{"compound": "Ir2Sc7S2", "space_group": "Imm2", "system": "193Ir Mössbauer spectroscopy", "method": "r²SCAN", "ΔEQ(Ir) [mm/s]": -6.43, "Vzz(Ir) [×10²¹ V/m²]": -37.8, "Ir quadrupolar asymmetry parameter ηQ": 0.81}
{"compound": "Ga2PtIrCo2Mn2", "space_group": "P-4m2", "system": "193Ir Mössbauer spectroscopy", "method": "r²SCAN", "ΔEQ(Ir) [mm/s]": -0.13, "Vzz(Ir) [×10²¹ V/m²]": -0.81, "Ir quadrupolar asymmetry parameter ηQ": 0.00}
{"compound": "Sn2AuNi2Sb2", "space_group": "R-3m", "system": "197Au Mössbauer spectroscopy", "method": "r²SCAN", "ΔEQ(Au) [mm/s]": -1.74, "Vzz(Au) [×10²¹ V/m²]": -16.4, "Au quadrupolar asymmetry parameter ηQ": 0.00}
{"compound": "Au2TbSi2", "space_group": "I4/mmm", "system": "197Au Mössbauer spectroscopy", "method": "r²SCAN", "ΔEQ(Au) [mm/s]": -1.28, "Vzz(Au) [×10²¹ V/m²]": -12.1, "Au quadrupolar asymmetry parameter ηQ": 0.00}